{"formula": "Si2N2O", "sg": "Cmc21", "case": "-3% biaxial strain in the (010) plane, other dimensions held", "xc": "PET-OMat-S (machine-learned potential)", "min. optical phonon freq. at Γ (imag. as negative) [cm^-1]": 245.3}
{"formula": "InLiS", "sg": "C2/m, monoclinic", "case": "P = 4 GPa", "xc": "PBE", "DOS within ~0.4 eV of EF [states/eV per atom]": 0.136}